According to rMS-RPBEl, CoPdHf3Si4 [Cm] (remark: doubtful: it includes the strain energy of another functional's geometry) has a formation energy of -0.7 eV per atom.
According to r2SCAN+D3(BJ), TaTiVHfS8 [P2/m, no. 10] has a net magnetic moment of 0.2 μB per atom.